DFT results

Calculations on gaseous MoCl3I (name: trichloroiodomolybdenum) with ωB97X-D3(BJ) yield a zero-point energy of 0.126 eV, a lowest harmonic wavenumber of 74 cm-1 and a highest harmonic wavenumber of 454 cm-1.
Calculations on gaseous Cu(acac)(NH3)⁻ (doublet, in loosely held pieces, anion of: (acetylacetonato)(ammine)copper) with ωB97X-D3(BJ) (remark: the ion is at best metastable) yield a zero-point energy of 4.007 eV.
With ωB97X-D3(BJ), we obtain for gaseous Fe(CO)3(PH3) (name: tricarbonyl(phosphine)iron) (remark: a ground state's spin is unsure) a zero-point energy of 1.397 eV.
With ωB97X-D3(BJ), we obtain for gaseous PCl2⁺ (singlet, cation of: phosphorus dichloride) a zero-point energy of 0.097 eV.
Calculations on gaseous Al(acac)⁻ (doublet, anion of: (acetylacetonato)aluminium) with ωB97X-D3(BJ) yield a zero-point energy of 3.013 eV.
With ωB97X-D3(BJ), we obtain for gaseous BMeBr (name: bromo(methyl)boron) a zero-point energy of 1.062 eV, a lowest harmonic wavenumber of 62 cm-1 and a highest harmonic wavenumber of 3153 cm-1.
Calculations on gaseous TiCl2(NH3)⁻ (doublet, anion of: amminedichlorotitanium) with ωB97X-D3(BJ) (remark: a ground state's spin is unsure) yield a zero-point energy of 1.057 eV, a lowest harmonic wavenumber of 58 cm-1 and a highest harmonic wavenumber of 3460 cm-1.
Calculations on gaseous AlMe3(thf)⁺ (doublet, cation of: trimethyl(tetrahydrofuran)aluminium) with ωB97X-D3(BJ) yield a zero-point energy of 6.148 eV.